Calculated properties

Within binary-encounter-Bethe (BEB) theory on G0W0 levels//ωB97X-D3(BJ), gaseous Fe(CO)2 (name: dicarbonyliron) (remark: not checked against measurements) is found to have a total electron-impact ionization cross section at 8 eV of 0.220 Å², a total electron-impact ionization cross section at 10 eV of 0.710 Å², a total electron-impact ionization cross section at 12 eV of 1.26 Å², a total electron-impact ionization cross section at 15 eV of 2.00 Å², a total electron-impact ionization cross section at 20 eV of 3.76 Å² and a total electron-impact ionization cross section at 30 eV of 6.74 Å².

gaseous ZrF (name: zirconium monofluoride) was studied in binary-encounter-Bethe (BEB) theory on G0W0 levels//ωB97X-D3(BJ) (remark: not checked against measurements; a ground state's spin is unsure), where its total electron-impact ionization cross section at 8 eV equals 0.718 Å², its total electron-impact ionization cross section at 10 eV equals 1.99 Å², its total electron-impact ionization cross section at 12 eV equals 3.01 Å², its total electron-impact ionization cross section at 15 eV equals 4.10 Å², its total electron-impact ionization cross section at 20 eV equals 5.49 Å² and its total electron-impact ionization cross section at 30 eV equals 6.84 Å².

Within binary-encounter-Bethe (BEB) theory on G0W0 levels//ωB97X-D3(BJ), gaseous Cu(thd) (name: (2,2,6,6-tetramethyl-3,5-heptanedionato)copper) (remark: not checked against measurements) is found to have a total electron-impact ionization cross section at 8 eV of 0.00295 Å², a total electron-impact ionization cross section at 10 eV of 0.456 Å², a total electron-impact ionization cross section at 12 eV of 1.39 Å², a total electron-impact ionization cross section at 15 eV of 4.77 Å², a total electron-impact ionization cross section at 20 eV of 12.6 Å² and a total electron-impact ionization cross section at 30 eV of 24.2 Å².

gaseous Ta(NMe2)3 (name: tris(dimethylamido)tantalum) was studied in binary-encounter-Bethe (BEB) theory on G0W0 levels//ωB97X-D3(BJ) (remark: not checked against measurements), where its total electron-impact ionization cross section at 8 eV equals 2.39 Å², its total electron-impact ionization cross section at 10 eV equals 4.21 Å², its total electron-impact ionization cross section at 12 eV equals 6.10 Å², its total electron-impact ionization cross section at 15 eV equals 9.45 Å², its total electron-impact ionization cross section at 20 eV equals 16.4 Å² and its total electron-impact ionization cross section at 30 eV equals 26.0 Å².

Within binary-encounter-Bethe (BEB) theory on Hartree-Fock orbitals with an ωB97M-V threshold, gaseous Rh(iPr-amd)(C2H4) (name: (N,N'-diisopropylacetamidinato)(ethylene)rhodium) (remark: not checked against measurements) is found to have a total electron-impact ionization cross section at 8 eV of 0.316 Å², a total electron-impact ionization cross section at 10 eV of 1.00 Å², a total electron-impact ionization cross section at 12 eV of 2.22 Å², a total electron-impact ionization cross section at 15 eV of 5.33 Å², a total electron-impact ionization cross section at 20 eV of 12.7 Å² and a total electron-impact ionization cross section at 30 eV of 23.9 Å².

Within binary-encounter-Bethe (BEB) theory on G0W0 levels//ωB97X-D3(BJ), gaseous Hf(NH3) (name: amminehafnium) (remark: not checked against measurements) is found to have a total electron-impact ionization cross section at 8 eV of 3.61 Å², a total electron-impact ionization cross section at 10 eV of 5.90 Å², a total electron-impact ionization cross section at 12 eV of 7.58 Å², a total electron-impact ionization cross section at 15 eV of 9.35 Å², a total electron-impact ionization cross section at 20 eV of 11.2 Å² and a total electron-impact ionization cross section at 30 eV of 12.9 Å².

gaseous Mo(NH3) (name: amminemolybdenum) was studied in binary-encounter-Bethe (BEB) theory on G0W0 levels//ωB97X-D3(BJ) (remark: not checked against measurements; a ground state's spin is unsure), where its total electron-impact ionization cross section at 8 eV equals 1.36 Å², its total electron-impact ionization cross section at 10 eV equals 3.05 Å², its total electron-impact ionization cross section at 12 eV equals 4.44 Å², its total electron-impact ionization cross section at 15 eV equals 6.15 Å², its total electron-impact ionization cross section at 20 eV equals 8.23 Å² and its total electron-impact ionization cross section at 30 eV equals 10.6 Å².

gaseous Hf(EtCp) (name: (ethylcyclopentadienyl)hafnium) was studied in binary-encounter-Bethe (BEB) theory on G0W0 levels//ωB97X-D3(BJ) (remark: not checked against measurements), where its total electron-impact ionization cross section at 8 eV equals 1.87 Å², its total electron-impact ionization cross section at 10 eV equals 3.73 Å², its total electron-impact ionization cross section at 12 eV equals 5.59 Å², its total electron-impact ionization cross section at 15 eV equals 8.54 Å², its total electron-impact ionization cross section at 20 eV equals 13.5 Å² and its total electron-impact ionization cross section at 30 eV equals 20.0 Å².